First-principles data

When the band of the bend of SiH bonded to three Si (4 modes per cell) at the reacting site after the step Si-H* + SiMe3(NMe2) → Si-SiMe3* + HNMe2 on Si(110) with a full monolayer of H in on-top sites (1.3 nm² surface cell) is calculated with DFT-PBEsol (remark: not checked against measurements; the product may have lower forms), the infrared intensity per cell for polarization perpendicular to the surface is 1.6 km/mol.

We ran rev-vdW-DF2 on the band of the Si-O stretch of O bonded to Hf and Si (mixed with the symmetric Hf-O stretch of O bonded to Hf and Si; motion of the slab's own bonds; the higher in wavenumber of 2 such; one mode per cell) at the reacting site before the step O-H* + (O)2HfCl2* → (O)3HfCl* + HCl (earlier: HfCl4 binds at O-H and loses Cl as HCl, then the grafted group loses Cl as HCl to another O-H) on amorphous SiO2 surface model (OH coverage = 4.1 nm⁻²) (1.5 nm² surface cell) (remark: not checked against measurements; one small patch, and a learned potential made the glass) and found that its infrared intensity per cell for polarization perpendicular to the surface is 390 km/mol.